Computed values

ωB97M-V/SMD//B3LYP-D4 predicts that the first intermediate species in the mechanism by which HF2⁻ splits the In–O linkage of InCl2(H2O)–OIn(OH)2(H2O) (a molecular cluster model of In2O3) in water (3 further explicit waters, etchant at 1 mol/L, a path on which the metal first binds the new group; at this point: with the bond whole and a new group other than water on the metal) has a Wiberg index of the scissile In–O bond to the leaving group of 0.34, a charge of the central In in Knizia's intrinsic atomic orbital scheme of 1.34 e, an IAO atomic charge on the departing O atom of -0.91 e and an In–F Wiberg index for the newly created bond of 0.35.